DFT results

Crystal & Space group & Case & Functional & Remark & Result \\
\hline
Ti$_4$RuCu & P4/mmm & in the unit cell of Ti$_4$RuAg & r²SCAN+SOC & - & D(E) averaged from about 0.2 eV below to about 0.2 eV above E$_F$ 0.646 states/eV per atom \\
Sr$_2$AuSb & P4/mmm & - & LDA & - & D(E) averaged from about 0.2 eV below to about 0.2 eV above E$_F$ 0.307 states/eV per atom; average electron speed at the Fermi level 6.286 10⁵ m/s \\
CoNiSn$_4$ & R-3m & - & LDA & - & D(E) averaged from about 0.2 eV below to about 0.2 eV above E$_F$ 0.435 states/eV per atom \\
Cd$_2$SnPbGe$_2$P$_2$As$_2$ & P1 & under biaxial strain of -0.8% in the (100) plane & PBEsol & - & D(E) averaged from about 0.2 eV below to about 0.2 eV above E$_F$ 0.118 states/eV per atom; E$_{strained}$ − E$_{unstrained}$ 0.845 meV per atom; mean in-plane stress (negative in compression) -0.709 GPa \\
Nb2Ni3Co & R-3m & - & WC & - & D(E) averaged from about 0.2 eV below to about 0.2 eV above E$_F$ 1.544 states/eV per atom \\
TaRh & P2/m & - & PBEsol & - & D(E) averaged from about 0.2 eV below to about 0.2 eV above E$_F$ 0.948 states/eV per atom; arithmetic mean of the Voigt and Reuss shear moduli 48.27 GPa; VRH Young's modulus 136.3 GPa; unscreened plasma energy averaged over polarisation directions 5.361 eV; direction-averaged ρλ 7.523 10⁻¹⁶ Ω m²; total-energy difference E − E_P4/mmm 23.20 meV per atom \\
SrAg$_5$ & F-43m & - & WC & - & D(E) averaged from about 0.2 eV below to about 0.2 eV above E$_F$ 0.463 states/eV per atom \\
Ta$_2$Nb$_2$CN & P-3m1 & in the unit cell of Ta$_2$Mo$_2$CN & PBEsol & - & D(E) averaged from about 0.2 eV below to about 0.2 eV above E$_F$ 0.352 states/eV per atom; unscreened plasma energy averaged over polarisation directions 5.072 eV; free-carrier plasma energy in the ab plane 4.903 eV; ω$_p$ ∥ c 5.392 eV; direction-averaged ρλ 11.52 10⁻¹⁶ Ω m²; basal-plane resistivity scaling figure of merit (ρ$_{0λ}$) 11.87 10⁻¹⁶ Ω m² \\
LiZn$_2$GaPb & I-4m2 & in the unit cell of LiZn$_2$GaAl & PBEsol & - & D(E) averaged from about 0.2 eV below to about 0.2 eV above E$_F$ 0.181 states/eV per atom \\
Sc3In4Si2 & P-62m & - & HSE12s & - & D(E) averaged from about 0.2 eV below to about 0.2 eV above E$_F$ 0.437 states/eV per atom \\
TaMo$_5$Ir$_2$ & P-4m2 & - & OFR2 & - & D(E) averaged from about 0.2 eV below to about 0.2 eV above E$_F$ 1.091 states/eV per atom \\
Ba2Zn4Bi3P & C222 & - & optB88-vdW & doubtful & D(E) averaged from about 0.2 eV below to about 0.2 eV above E$_F$ 0.247 states/eV per atom \\
MgLaPdAg & R3m & - & PBEsol & - & D(E) averaged from about 0.2 eV below to about 0.2 eV above E$_F$ 0.555 states/eV per atom; average electron speed at the Fermi level 5.216 10⁵ m/s; arithmetic mean of the Voigt and Reuss shear moduli 26.96 GPa; VRH Young's modulus 71.34 GPa; C$_{11}$ 110.3 GPa; C$_{12}$ 53.68 GPa \\
Al$_5$P$_3$NSb & R3m & - & TASK & - & D(E) averaged from about 0.2 eV below to about 0.2 eV above E$_F$ 0.093 states/eV per atom \\
HfPd$_5$Zn & P4/mmm & in the unit cell of NbPd$_5$Zn & SG4 & - & D(E) averaged from about 0.2 eV below to about 0.2 eV above E$_F$ 0.553 states/eV per atom \\
MgSc$_2$ZrO & P4/mmm & - & PBEsol & - & D(E) averaged from about 0.2 eV below to about 0.2 eV above E$_F$ 0.590 states/eV per atom; arithmetic mean of the Voigt and Reuss shear moduli 64.67 GPa; VRH Young's modulus 160.4 GPa; C$_{11}$ 169.4 GPa; C$_{12}$ 65.94 GPa; C$_{13}$ 63.81 GPa \\
HfPd$_2$Mg & P6$_3$/mmc & - & PBEsol & - & D(E) averaged from about 0.2 eV below to about 0.2 eV above E$_F$ 0.594 states/eV per atom; arithmetic mean of the Voigt and Reuss shear moduli 42.05 GPa; VRH Young's modulus 114.5 GPa; C$_{11}$ 195.4 GPa; C$_{12}$ 100.4 GPa; C$_{13}$ 104.4 GPa \\
Co$_2$WAl & P4/mmm & - & PBEsol & - & D(E) averaged from about 0.2 eV below to about 0.2 eV above E$_F$ 0.455 states/eV per atom; average electron speed at the Fermi level 3.916 10⁵ m/s; arithmetic mean of the Voigt and Reuss shear moduli 147.1 GPa; VRH Young's modulus 369.1 GPa; C$_{11}$ 471.2 GPa; C$_{12}$ 124.6 GPa \\
Cu4Bi & I4/m & - & PBEsol & - & D(E) averaged from about 0.2 eV below to about 0.2 eV above E$_F$ 0.310 states/eV per atom; C$_{11}$ 138.3 GPa; C$_{12}$ 74.77 GPa; C$_{13}$ 108.1 GPa; C$_{33}$ 118.1 GPa; C$_{44}$ 32.47 GPa \\
YGe$_3$ & Cmcm & under biaxial strain of +0.8% in the (010) plane & r²SCAN-L & - & D(E) averaged from about 0.2 eV below to about 0.2 eV above E$_F$ 0.319 states/eV per atom \\
Rh$_3$Ag$_2$Sb & P-3m1 & - & r²SCAN & - & D(E) averaged from about 0.2 eV below to about 0.2 eV above E$_F$ 0.816 states/eV per atom \\
BaIrGe$_2$ & R-3m & - & PBEsol+SOC & - & D(E) averaged from about 0.2 eV below to about 0.2 eV above E$_F$ 0.612 states/eV per atom \\
CaPdCuGa & R3m & - & HSE06 & - & D(E) averaged from about 0.2 eV below to about 0.2 eV above E$_F$ 0.386 states/eV per atom; average electron speed at the Fermi level 8.608 10⁵ m/s \\
NbCrN & P4/nmm & +2% uniaxial strain along [001] & OFR2 & - & D(E) averaged from about 0.2 eV below to about 0.2 eV above E$_F$ 0.372 states/eV per atom; E$_{strained}$ − E$_{unstrained}$ 5.952 meV per atom; axial stress under uniaxial loading (tensile positive) 8.541 GPa \\